Relaxed structures from a DFT study of the step SnH4(g) → SnH3* + H* (at neighbouring atoms of two dimers in one row (bare Ge and bare Ge)) on clean Si(001)-2×1

They can include metastable forms, forms that only their symmetry keeps from distorting, and reference structures, such as a clean host or a free molecule. Many lattices were held, and may come from another functional. Learned potentials proposed many of the starting structures, and made any amorphous part.

A slab (2 Ge, 36 H, 110 Si and 1 Sn atoms), relaxed in r2SCAN+rVV10 with the first 64 atoms held:
149
Lattice="15.3748 0 0 0 15.3748 0 0 0 22" pbc="T T F"
H 1.922 0.789 4.75
H 5.766 0.789 4.75
H 9.609 0.789 4.75
H 13.453 0.789 4.75
H 1.922 3.055 4.75
H 5.766 3.055 4.75
H 9.609 3.055 4.75
H 13.453 3.055 4.75
H 1.922 4.633 4.75
H 5.766 4.633 4.75
H 9.609 4.633 4.75
H 13.453 4.633 4.75
H 1.922 6.899 4.75
H 5.766 6.899 4.75
H 9.609 6.899 4.75
H 13.453 6.899 4.75
H 1.922 8.476 4.75
H 5.766 8.476 4.75
H 9.609 8.476 4.75
H 13.453 8.476 4.75
H 1.922 10.742 4.75
H 5.766 10.742 4.75
H 9.609 10.742 4.75
H 13.453 10.742 4.75
H 1.922 12.32 4.75
H 5.766 12.32 4.75
H 9.609 12.32 4.75
H 13.453 12.32 4.75
H 1.922 14.586 4.75
H 5.766 14.586 4.75
H 9.609 14.586 4.75
H 13.453 14.586 4.75
Si 1.922 1.922 5.718
Si 5.766 1.922 5.718
Si 9.609 1.922 5.718
Si 13.453 1.922 5.718
Si 1.922 5.766 5.718
Si 5.766 5.766 5.718
Si 9.609 5.766 5.718
Si 13.453 5.766 5.718
Si 1.922 9.609 5.718
Si 5.766 9.609 5.718
Si 9.609 9.609 5.718
Si 13.453 9.609 5.718
Si 1.922 13.453 5.718
Si 5.766 13.453 5.718
Si 9.609 13.453 5.718
Si 13.453 13.453 5.718
Si 0 1.922 7.077
Si 3.844 1.922 7.077
Si 7.687 1.922 7.077
Si 11.531 1.922 7.077
Si 0 5.766 7.077
Si 3.844 5.766 7.077
Si 7.687 5.766 7.077
Si 11.531 5.766 7.077
Si 0 9.609 7.077
Si 3.844 9.609 7.077
Si 7.687 9.609 7.077
Si 11.531 9.609 7.077
Si 0 13.453 7.077
Si 3.844 13.453 7.077
Si 7.687 13.453 7.077
Si 11.531 13.453 7.077
Si 3.898 0.003 8.422
Si 7.666 -0.001 8.431
Si 11.59 0 8.431
Si 15.357 0.002 8.43
Si 3.862 3.844 8.436
Si 7.629 3.844 8.436
Si 11.543 3.841 8.438
Si 15.31 3.843 8.431
Si 3.908 7.685 8.427
Si 7.681 7.693 8.447
Si 11.589 7.69 8.438
Si 15.362 7.686 8.433
Si 3.861 11.531 8.431
Si 7.632 11.529 8.433
Si 11.552 11.53 8.432
Si 15.314 11.531 8.428
Si 1.949 0.002 9.685
Si 9.634 0.005 9.689
Si 1.889 3.845 9.688
Si 9.58 3.855 9.705
Si 1.956 7.684 9.687
Si 9.649 7.694 9.726
Si 1.893 11.529 9.686
Si 9.59 11.51 9.693
Si 5.779 0.016 9.87
Si 13.481 0.007 9.882
Si 13.423 3.843 9.887
Si 5.739 3.852 9.892
Si 5.788 7.677 9.884
Si 13.485 7.677 9.884
Si 5.739 11.525 9.882
Si 13.43 11.527 9.884
Si 1.918 1.922 11.012
Si 9.606 1.919 11.024
Si 1.922 5.765 11.018
Si 9.59 5.765 11.04
Si 1.923 9.607 11.01
Si 9.616 13.441 10.988
Si 1.918 13.453 11.006
Si 9.602 9.628 11.063
Si 5.758 1.926 11.292
Si 13.448 1.922 11.298
Si 5.781 5.766 11.312
Si 13.444 5.759 11.298
Si 5.749 9.6 11.283
Si 13.467 9.601 11.282
Si 5.726 13.467 11.257
Si 13.467 13.458 11.276
Si 3.733 1.819 12.545
Si 0.102 2.028 12.547
Si 0.099 5.656 12.546
Si 3.743 5.874 12.547
Si 3.734 9.497 12.546
Si 7.768 9.563 12.517
Si 0.111 9.709 12.541
Si 0.108 13.347 12.543
Si 7.76 13.462 12.464
Si 3.726 13.567 12.545
Si 11.439 13.568 12.513
Si 11.42 1.823 12.552
Si 7.775 2.056 12.558
Si 7.813 5.705 12.553
Si 11.421 5.871 12.555
Si 11.473 9.447 12.573
Si 0.989 0.002 13.281
Si 8.691 0.056 13.272
Si 2.852 3.849 13.281
Si 10.524 3.854 13.276
Si 0.987 7.679 13.283
Si 2.856 11.529 13.275
Si 10.742 11.502 13.293
Ge 8.36 11.531 13.748
Ge 8.437 7.659 13.804
Si 3.215 0.005 14.007
Si 0.627 3.843 14.003
Si 8.302 3.869 13.979
Si 3.212 7.685 14.006
Si 10.921 7.661 14.042
Si 0.63 11.528 13.996
Si 10.911 15.367 13.997
H 7.764 7.689 15.191
H 5.873 11.593 16.215
Sn 7.583 11.676 16.231
H 8.076 13.179 16.878
H 8.223 10.392 17.155

A slab (2 Ge, 36 H, 110 Si and 1 Sn atoms), relaxed in rev-vdW-DF2 with the first 64 atoms held:
149
Lattice="15.3748 0 0 0 15.3748 0 0 0 22" pbc="T T F"
H 1.922 0.789 4.75
H 5.766 0.789 4.75
H 9.609 0.789 4.75
H 13.453 0.789 4.75
H 1.922 3.055 4.75
H 5.766 3.055 4.75
H 9.609 3.055 4.75
H 13.453 3.055 4.75
H 1.922 4.633 4.75
H 5.766 4.633 4.75
H 9.609 4.633 4.75
H 13.453 4.633 4.75
H 1.922 6.899 4.75
H 5.766 6.899 4.75
H 9.609 6.899 4.75
H 13.453 6.899 4.75
H 1.922 8.476 4.75
H 5.766 8.476 4.75
H 9.609 8.476 4.75
H 13.453 8.476 4.75
H 1.922 10.742 4.75
H 5.766 10.742 4.75
H 9.609 10.742 4.75
H 13.453 10.742 4.75
H 1.922 12.32 4.75
H 5.766 12.32 4.75
H 9.609 12.32 4.75
H 13.453 12.32 4.75
H 1.922 14.586 4.75
H 5.766 14.586 4.75
H 9.609 14.586 4.75
H 13.453 14.586 4.75
Si 1.922 1.922 5.718
Si 5.766 1.922 5.718
Si 9.609 1.922 5.718
Si 13.453 1.922 5.718
Si 1.922 5.766 5.718
Si 5.766 5.766 5.718
Si 9.609 5.766 5.718
Si 13.453 5.766 5.718
Si 1.922 9.609 5.718
Si 5.766 9.609 5.718
Si 9.609 9.609 5.718
Si 13.453 9.609 5.718
Si 1.922 13.453 5.718
Si 5.766 13.453 5.718
Si 9.609 13.453 5.718
Si 13.453 13.453 5.718
Si 0 1.922 7.077
Si 3.844 1.922 7.077
Si 7.687 1.922 7.077
Si 11.531 1.922 7.077
Si 0 5.766 7.077
Si 3.844 5.766 7.077
Si 7.687 5.766 7.077
Si 11.531 5.766 7.077
Si 0 9.609 7.077
Si 3.844 9.609 7.077
Si 7.687 9.609 7.077
Si 11.531 9.609 7.077
Si 0 13.453 7.077
Si 3.844 13.453 7.077
Si 7.687 13.453 7.077
Si 11.531 13.453 7.077
Si 3.896 0.004 8.434
Si 7.667 -0.001 8.442
Si 11.591 0 8.443
Si 15.358 0.002 8.441
Si 3.861 3.844 8.448
Si 7.629 3.844 8.449
Si 11.541 3.841 8.45
Si 15.31 3.843 8.444
Si 3.908 7.685 8.44
Si 11.591 7.689 8.449
Si 15.363 7.686 8.444
Si 3.861 11.531 8.442
Si 7.633 11.529 8.445
Si 11.553 11.53 8.442
Si 15.315 11.531 8.441
Si 7.681 7.693 8.457
Si 1.947 0.002 9.711
Si 9.633 0.006 9.714
Si 1.89 3.845 9.713
Si 9.581 3.855 9.731
Si 1.956 7.684 9.713
Si 9.65 7.691 9.746
Si 1.895 11.529 9.712
Si 9.593 11.509 9.718
Si 5.78 0.017 9.888
Si 13.483 0.009 9.9
Si 13.422 3.844 9.906
Si 5.737 3.853 9.911
Si 5.789 7.676 9.903
Si 13.487 7.676 9.902
Si 5.739 11.525 9.901
Si 13.429 11.527 9.902
Si 1.917 1.922 11.049
Si 1.923 9.608 11.048
Si 9.617 13.441 11.024
Si 1.918 13.453 11.044
Si 9.606 1.919 11.061
Si 1.922 5.765 11.055
Si 9.591 5.765 11.076
Si 9.602 9.624 11.095
Si 5.758 1.926 11.318
Si 13.448 1.923 11.324
Si 5.781 5.766 11.34
Si 13.442 5.759 11.325
Si 5.746 9.6 11.309
Si 13.465 9.6 11.307
Si 5.722 13.469 11.282
Si 13.469 13.459 11.301
Si 7.753 13.467 12.502
Si 3.737 1.811 12.59
Si 11.427 1.814 12.598
Si 0.096 2.037 12.593
Si 7.769 2.066 12.602
Si 0.093 5.646 12.59
Si 7.809 5.693 12.595
Si 3.748 5.883 12.593
Si 11.426 5.88 12.601
Si 11.474 9.432 12.611
Si 3.738 9.488 12.593
Si 7.763 9.554 12.556
Si 0.104 9.717 12.585
Si 0.103 13.338 12.588
Si 3.73 13.576 12.592
Si 11.446 13.582 12.555
Si 0.991 0.002 13.327
Si 8.698 0.063 13.322
Si 2.85 3.85 13.328
Si 10.52 3.852 13.321
Si 0.987 7.679 13.329
Si 2.854 11.529 13.323
Si 10.75 11.504 13.338
Ge 8.35 11.53 13.798
Ge 8.443 7.649 13.859
Si 3.233 0.006 14.097
Si 0.608 3.843 14.092
Si 8.283 3.869 14.066
Si 3.229 7.685 14.096
Si 10.948 7.66 14.137
Si 0.61 11.527 14.084
Si 10.935 15.368 14.089
H 7.743 7.685 15.251
H 5.819 11.584 16.26
Sn 7.542 11.681 16.29
H 8.022 13.203 16.94
H 8.187 10.399 17.237

A slab (2 Ge, 36 H, 110 Si and 1 Sn atoms), relaxed in PBEsol with the first 64 atoms held:
149
Lattice="15.3748 0 0 0 15.3748 0 0 0 22" pbc="T T F"
H 1.922 0.789 4.75
H 5.766 0.789 4.75
H 9.609 0.789 4.75
H 13.453 0.789 4.75
H 1.922 3.055 4.75
H 5.766 3.055 4.75
H 9.609 3.055 4.75
H 13.453 3.055 4.75
H 1.922 4.633 4.75
H 5.766 4.633 4.75
H 9.609 4.633 4.75
H 13.453 4.633 4.75
H 1.922 6.899 4.75
H 5.766 6.899 4.75
H 9.609 6.899 4.75
H 13.453 6.899 4.75
H 1.922 8.476 4.75
H 5.766 8.476 4.75
H 9.609 8.476 4.75
H 13.453 8.476 4.75
H 1.922 10.742 4.75
H 5.766 10.742 4.75
H 9.609 10.742 4.75
H 13.453 10.742 4.75
H 1.922 12.32 4.75
H 5.766 12.32 4.75
H 9.609 12.32 4.75
H 13.453 12.32 4.75
H 1.922 14.586 4.75
H 5.766 14.586 4.75
H 9.609 14.586 4.75
H 13.453 14.586 4.75
Si 1.922 1.922 5.718
Si 5.766 1.922 5.718
Si 9.609 1.922 5.718
Si 13.453 1.922 5.718
Si 1.922 5.766 5.718
Si 5.766 5.766 5.718
Si 9.609 5.766 5.718
Si 13.453 5.766 5.718
Si 1.922 9.609 5.718
Si 5.766 9.609 5.718
Si 9.609 9.609 5.718
Si 13.453 9.609 5.718
Si 1.922 13.453 5.718
Si 5.766 13.453 5.718
Si 9.609 13.453 5.718
Si 13.453 13.453 5.718
Si 0 1.922 7.077
Si 3.844 1.922 7.077
Si 7.687 1.922 7.077
Si 11.531 1.922 7.077
Si 0 5.766 7.077
Si 3.844 5.766 7.077
Si 7.687 5.766 7.077
Si 11.531 5.766 7.077
Si 0 9.609 7.077
Si 3.844 9.609 7.077
Si 7.687 9.609 7.077
Si 11.531 9.609 7.077
Si 0 13.453 7.077
Si 3.844 13.453 7.077
Si 7.687 13.453 7.077
Si 11.531 13.453 7.077
Si 3.903 0.004 8.421
Si 7.668 -0.001 8.429
Si 11.596 0 8.431
Si 15.359 0.002 8.428
Si 3.861 3.844 8.436
Si 7.624 3.844 8.437
Si 11.541 3.841 8.436
Si 15.304 3.843 8.431
Si 3.915 7.685 8.427
Si 7.684 7.693 8.447
Si 11.595 7.69 8.438
Si 15.364 7.686 8.432
Si 3.861 11.53 8.43
Si 7.626 11.529 8.432
Si 11.552 11.53 8.429
Si 15.308 11.53 8.428
Si 1.951 0.003 9.685
Si 9.636 0.004 9.688
Si 1.887 3.845 9.687
Si 9.578 3.853 9.705
Si 1.959 7.683 9.685
Si 9.653 7.696 9.725
Si 1.89 11.529 9.685
Si 9.587 11.508 9.688
Si 5.784 0.017 9.868
Si 13.488 0.009 9.879
Si 13.418 3.844 9.886
Si 5.735 3.854 9.893
Si 5.794 7.676 9.884
Si 13.49 7.677 9.882
Si 5.736 11.524 9.883
Si 13.424 11.526 9.883
Si 1.918 1.923 11.015
Si 9.606 1.917 11.027
Si 1.922 5.765 11.021
Si 9.595 5.764 11.04
Si 1.921 9.607 11.012
Si 9.615 13.438 10.987
Si 1.917 13.453 11.008
Si 9.605 9.632 11.067
Si 5.759 1.926 11.287
Si 13.448 1.923 11.291
Si 5.784 5.767 11.311
Si 13.443 5.759 11.293
Si 5.748 9.598 11.281
Si 13.465 9.599 11.277
Si 5.721 13.47 11.251
Si 13.468 13.459 11.269
Si 3.736 1.805 12.542
Si 0.097 2.046 12.545
Si 0.095 5.637 12.543
Si 3.748 5.893 12.544
Si 3.735 9.48 12.543
Si 7.766 9.558 12.519
Si 0.105 9.724 12.538
Si 0.103 13.331 12.54
Si 7.754 13.464 12.456
Si 3.727 13.587 12.545
Si 11.442 13.588 12.505
Si 11.426 1.803 12.551
Si 7.771 2.077 12.557
Si 7.816 5.691 12.551
Si 11.426 5.883 12.556
Si 11.475 9.421 12.572
Si 1 0.003 13.23
Si 8.712 0.069 13.224
Si 10.512 3.849 13.222
Si 2.841 3.852 13.231
Si 0.997 7.678 13.234
Si 2.842 11.531 13.222
Si 10.731 11.498 13.224
Ge 8.365 11.534 13.74
Ge 8.45 7.649 13.795
Si 3.209 0.009 14.029
Si 0.631 3.843 14.025
Si 8.308 3.871 14
Si 3.206 7.685 14.026
Si 0.632 11.528 14.015
Si 10.915 15.364 14.024
Si 10.923 7.655 14.071
H 7.775 7.68 15.191
Sn 7.716 11.694 16.255
H 6.006 11.602 16.351
H 8.247 13.204 16.865
H 8.421 10.415 17.145
